The (110) surface of IrRhZnAl (F-43m) (6.3 Å film) was studied in r2SCAN, where its surface energy equals 2.21 J/m2.
Within rMS-RPBEl, a neutral Sc vacancy (site 1 of 3) in Sc5Sb4Bi (Immm) (30-atom cell) is found to have a density of states within about 0.4 eV of the Fermi level of 0.333 states/eV per atom.
Within r2SCAN, a (010) slab of double perovskite MgLa$_{2}$IrO$_{6}$ (film 8.4 angstroms in thickness) is found to have an electron affinity of 4.29 eV.
Lu$_{2}$S$_{3}$O (No. 8) was studied in HSE06, where its theoretical band gap equals 3.26 eV.